Simulation summary

Ge4SSe2Te (space group Pm), +2% biaxial strain in the (001) plane; r²SCAN+rVV10; hole mass (harmonic mean over directions): 0.470 m_e
Mn2ZrTiO6 (space group R3); GGA-PBE; hole mass (harmonic mean over directions): 2.865 m_e; largest spin moment on one atom: 4.683 μB
GeSi5N8 (space group I-4), +1.5% biaxial strain in the (100) plane; r²SCAN+D3(BJ)-ATM (remark: doubtful); hole mass (harmonic mean over directions): 1.373 m_e
CdMnSeTe (space group R3m, no. 160), +2% [0001] uniaxial strain; GGA-PBEsol (remark: not the ground state; doubtful: the gap is so narrow that the bands may be inverted); hole mass (harmonic mean over directions): 0.108 m_e
In4Ga3AlN8 (space group Pm), +3% shear strain between [001] and [010]; AM05; hole mass (harmonic mean over directions): 0.246 m_e; energy relative to the unstrained cell: 2.186 meV/atom; shear stress: 1.735 GPa
Rb₂SeCl₃I₃ (space group R3m, no. 160), external pressure of 6 GPa; DFT-LDA; hole mass (harmonic mean over directions): 0.661 m_e
HfZrGe₂O₈ (space group C222, no. 21), at the lattice parameters of HfZrTi₂O₈; r²SCAN (remark: doubtful); hole mass (harmonic mean over directions): 4.453 m_e
antifluorite Li2Se (space group Fm-3m); GGA-PBE; hole mass (harmonic mean over directions): 0.584 m_e; shear modulus (Hill average): 26.44 GPa; Young's modulus (Hill average): 62.98 GPa; elastic constant C11: 66.82 GPa; elastic constant C12: 17.50 GPa